1. trigonal W2MoReS8 in P3m1, #156, -0.8% isotropic strain within the (11-20) plane: GFN1-xTB (tight binding) (remark: doubtful: it relaxed to a cell whose proportions differ from the given one's by over 8%) average DOS within approximately ±0.4 eV of the Fermi level 0.216 states/eV per atom, elastic strain energy 0.791 meV/atom, average in-plane normal stress (+ tensile, − compressive) -0.932 GPa
2. C40 VSi2 in P6422, #181, uniaxial strain ε = -1.6% along [11-20]: r2SCAN cell length c 6.337 Å, ρ 4.797 g cm⁻³, ⟨d_NN⟩ 2.471 Å, minimum first-shell coordination distance d_min of Si 2.462 Å, longest Si–X distance (X = first-shell neighbor) 2.659 Å, mean ε_trans 0.218 %; vs experimental value: unstrained VSi2 (hexagonal, CrSi2 type, P6222): a = 4.562, c = 6.359 Å; unstrained VSi2 (hexagonal, P6222): density 4.7 g/cm³
3. GeSb2Te4, sheet: rev-vdW-DF2 (remark: doubtful) E_vac − E_VBM 5.3 eV
4. hexagonal Ti2Al3C4 in P63/mmc, #194: PBE ΔH_f -0.4 eV/atom
5. orthorhombic CrNbO4 in Cmcm, #63: r2SCAN (remark: not the ground state) largest local spin magnetic moment μ_spin 2.844 μB
6. orthorhombic TiTaW in Imma, #74, uniaxially strained by -3.6% along [001], zero transverse strain: PBEsol calculated E_g 0.0 eV
7. beta-HgS in F-43m, #216: LDA shear modulus (VRH average) 13.22 GPa, aggregate Young's modulus Y (VRH) 37.42 GPa, C11 82.63 GPa, C44 20.94 GPa, S-wave velocity of the polycrystalline material 1.301 km s⁻¹, Debye temperature derived from elastic moduli 150.8 K; vs experimental value: C11 81.3 GPa (cubic), C44 26.4 GPa (cubic); HgS (cinnabar, P3121): transverse speed of sound 1.27 km/s; HgS (phase not stated): Debye temperature 152 K (calorimetric, extrapolated to 0 K)
8. wurtzite AlN, +1.6% isotropic strain within the (11-20) plane: PBE0@PBE calculated E_g 6.0 eV; vs experimental value: unstrained AlN (wurtzite, P63mc): band gap 6.2 eV (300 K, direct)